{"compound": "CaLaAuTe3", "space_group": "No. 12", "system": "197Au Mössbauer spectroscopy", "method": "r²SCAN+rVV10", "ΔEQ(Au) [mm/s]": 1.13, "principal component of the electric field gradient at the gold site [×10²¹ V/m²]": 9.45, "η of the EFG at Au": 0.89}
{"compound": "SrCa2IrO5", "space_group": "No. 71", "system": "193Ir Mössbauer spectroscopy", "method": "r2SCAN", "ΔEQ(Ir) [mm/s]": 1.54, "principal component of the electric field gradient at the iridium site [×10²¹ V/m²]": 9.88, "η of the EFG at Ir": 0.27}
{"compound": "ZrRhIrSn", "space_group": "F-43m", "system": "193Ir Mössbauer spectrum", "method": "r2SCAN", "ΔEQ(Ir) [mm/s]": 0.03, "principal component of the electric field gradient at the iridium site [×10²¹ V/m²]": 0.22, "η of the EFG at Ir": 0.00}
{"compound": "Mg2AuZn", "space_group": "P4/mmm", "system": "197Au Mössbauer spectrum", "method": "r2SCAN", "ΔEQ(Au) [mm/s]": -0.35, "principal component of the electric field gradient at the gold site [×10²¹ V/m²]": -3.31, "η of the EFG at Au": 0.08}
{"compound": "Rb4AuI2Br", "space_group": "No. 10", "system": "197Au Mössbauer spectroscopy", "method": "r²SCAN+rVV10", "ΔEQ(Au) [mm/s]": -0.18, "principal component of the electric field gradient at the gold site [×10²¹ V/m²]": -1.69, "η of the EFG at Au": 0.22}
{"compound": "Ta5Mo4Ir", "space_group": "P4/mmm", "system": "193Ir Mössbauer spectrum", "method": "r2SCAN", "ΔEQ(Ir) [mm/s]": -4.27, "principal component of the electric field gradient at the iridium site [×10²¹ V/m²]": -27.7, "η of the EFG at Ir": 0.00}
{"compound": "Ca3Ir2C", "space_group": "C2/c", "system": "193Ir Mössbauer spectrum", "method": "r2SCAN", "ΔEQ(Ir) [mm/s]": -6.59, "principal component of the electric field gradient at the iridium site [×10²¹ V/m²]": -42.1, "η of the EFG at Ir": 0.30}
{"compound": "Ba2NiAu", "space_group": "Amm2", "system": "197Au Mössbauer spectrum", "method": "r2SCAN", "ΔEQ(Au) [mm/s]": 2.43, "principal component of the electric field gradient at the gold site [×10²¹ V/m²]": 20.4, "η of the EFG at Au": 0.88}
{"compound": "AgAuV2S4", "space_group": "No. 164", "system": "197Au Mössbauer spectroscopy", "method": "r2SCAN", "ΔEQ(Au) [mm/s]": -4.17, "principal component of the electric field gradient at the gold site [×10²¹ V/m²]": -39.3, "η of the EFG at Au": 0.01}
{"compound": "Ca2AuP", "space_group": "No. 166", "system": "197Au Mössbauer spectroscopy", "method": "r²SCAN+rVV10", "ΔEQ(Au) [mm/s]": -0.54, "principal component of the electric field gradient at the gold site [×10²¹ V/m²]": -5.10, "η of the EFG at Au": 0.00}
{"compound": "Rb2IrF6", "space_group": "No. 164", "system": "193Ir Mössbauer spectroscopy", "method": "r2SCAN", "ΔEQ(Ir) [mm/s]": 6.79, "principal component of the electric field gradient at the iridium site [×10²¹ V/m²]": 44.0, "η of the EFG at Ir": 0.00}
{"compound": "Pd6AgAu", "space_group": "No. 12", "system": "197Au Mössbauer spectroscopy", "method": "r2SCAN", "ΔEQ(Au) [mm/s]": 0.19, "principal component of the electric field gradient at the gold site [×10²¹ V/m²]": 1.70, "η of the EFG at Au": 0.48}
{"compound": "K2AuInI6", "space_group": "No. 146", "system": "197Au Mössbauer spectroscopy", "method": "r²SCAN+rVV10", "ΔEQ(Au) [mm/s]": 4.54, "principal component of the electric field gradient at the gold site [×10²¹ V/m²]": 42.8, "η of the EFG at Au": 0.00}
{"compound": "Ca2AuTe", "space_group": "No. 63", "system": "197Au Mössbauer spectroscopy", "method": "r²SCAN+rVV10", "ΔEQ(Au) [mm/s]": 1.45, "principal component of the electric field gradient at the gold site [×10²¹ V/m²]": 12.3, "η of the EFG at Au": 0.84}
{"compound": "MgZr2Au2", "space_group": "P4/mbm", "system": "197Au Mössbauer spectrum", "method": "r2SCAN", "ΔEQ(Au) [mm/s]": 1.95, "principal component of the electric field gradient at the gold site [×10²¹ V/m²]": 17.6, "η of the EFG at Au": 0.51}
{"compound": "Zr4IrAl", "space_group": "No. 97", "system": "193Ir Mössbauer spectroscopy", "method": "r2SCAN", "ΔEQ(Ir) [mm/s]": -1.50, "principal component of the electric field gradient at the iridium site [×10²¹ V/m²]": -9.73, "η of the EFG at Ir": 0.00}
{"compound": "SrIr2GeAs", "space_group": "No. 107", "system": "193Ir Mössbauer spectroscopy", "method": "r2SCAN", "ΔEQ(Ir) [mm/s]": 0.92, "principal component of the electric field gradient at the iridium site [×10²¹ V/m²]": 5.92, "η of the EFG at Ir": 0.26}
{"compound": "TaIr2Zn", "space_group": "No. 139", "system": "193Ir Mössbauer spectroscopy", "method": "r2SCAN", "ΔEQ(Ir) [mm/s]": 1.69, "principal component of the electric field gradient at the iridium site [×10²¹ V/m²]": 11.0, "η of the EFG at Ir": 0.00}
{"compound": "Ti2AgAu", "space_group": "No. 99", "system": "197Au Mössbauer spectroscopy", "method": "r2SCAN", "ΔEQ(Au) [mm/s]": -2.22, "principal component of the electric field gradient at the gold site [×10²¹ V/m²]": -20.9, "η of the EFG at Au": 0.00}
{"compound": "SrAu2Si2", "space_group": "No. 139", "system": "197Au Mössbauer spectroscopy", "method": "r2SCAN", "ΔEQ(Au) [mm/s]": 0.44, "principal component of the electric field gradient at the gold site [×10²¹ V/m²]": 4.15, "η of the EFG at Au": 0.00}
{"compound": "La6Au2N", "space_group": "No. 14", "system": "197Au Mössbauer spectroscopy", "method": "r2SCAN", "ΔEQ(Au) [mm/s]": 2.35, "principal component of the electric field gradient at the gold site [×10²¹ V/m²]": 21.9, "η of the EFG at Au": 0.26}
{"compound": "NiIr", "space_group": "No. 166", "system": "193Ir Mössbauer spectroscopy", "method": "r2SCAN", "ΔEQ(Ir) [mm/s]": 0.87, "principal component of the electric field gradient at the iridium site [×10²¹ V/m²]": 5.61, "η of the EFG at Ir": 0.00}
{"compound": "CaAlIrO6", "space_group": "P-31c", "system": "193Ir Mössbauer spectrum", "method": "r2SCAN", "ΔEQ(Ir) [mm/s]": 1.58, "principal component of the electric field gradient at the iridium site [×10²¹ V/m²]": 9.95, "η of the EFG at Ir": 0.41}
{"compound": "CuAuF4", "space_group": "I4/mcm", "system": "197Au Mössbauer spectrum", "method": "r2SCAN", "ΔEQ(Au) [mm/s]": -1.82, "principal component of the electric field gradient at the gold site [×10²¹ V/m²]": -16.6, "η of the EFG at Au": 0.45}